{"compound": "Sn2Mn2Sc", "space_group": "I4/mmm", "method": "r2SCAN", "magnitude of C_Q(Mn) [MHz]": 3.42, "highest zero-field quadrupole resonance frequency of the Mn nuclei [MHz]": 1.03, "principal component of the electric field gradient at the tin site [×10²¹ V/m²]": 8.05, "(V_xx − V_yy)/V_zz at the Sn site": 0.00}
{"compound": "C2H3ClCuN", "space_group": "Pnma", "method": "r²SCAN+rVV10", "magnitude of C_Q(N) [MHz]": 2.41, "highest zero-field quadrupole resonance frequency of the N nuclei [MHz]": 1.82, "principal component of the electric field gradient at the chlorine site [×10²¹ V/m²]": -3.93, "(V_xx − V_yy)/V_zz at the Cl site": 0.47, "magnitude of C_Q(Cl) [MHz]": 7.76, "highest zero-field quadrupole resonance frequency of the Cl nuclei [MHz]": 4.02}
{"compound": "La2Sc2Ga2O", "space_group": "I4/mmm", "method": "r2SCAN", "magnitude of C_Q(Sc) [MHz]": 8.47, "highest zero-field quadrupole resonance frequency of the Sc nuclei [MHz]": 1.78, "principal component of the electric field gradient at the gallium site [×10²¹ V/m²]": 0.34, "(V_xx − V_yy)/V_zz at the Ga site": 0.00, "magnitude of C_Q(Ga) [MHz]": 1.40, "highest zero-field quadrupole resonance frequency of the Ga nuclei [MHz]": 0.699}
{"compound": "C14H18ClNO2", "space_group": "P-1", "method": "r²SCAN+rVV10", "magnitude of C_Q(Cl) [MHz]": 67.7, "highest zero-field quadrupole resonance frequency of the Cl nuclei [MHz]": 33.9}